{"compound": "Cs4Pb4I3Cl9", "space_group": "Pm", "method": "PET-MAD-S 1.6 (machine-learned potential)", "bulk modulus B0 [GPa]": 15}
{"compound": "orthorhombic magnesium tin nitride", "method": "DFT (PBEsol)", "volume [Å³/atom]": 13.9}
{"compound": "AuAg12Sn3", "space_group": "Amm2", "method": "WC", "average DOS within approximately ±0.4 eV of the Fermi level [states/eV per atom]": 0.287}
{"compound": "YbMnSb2", "space_group": "P4/nmm", "system": "Mo substituting for Mn, substitution level 1/8", "method": "SevenNet-l3i5 (machine-learned potential)", "substitutional energy [eV]": 0.25}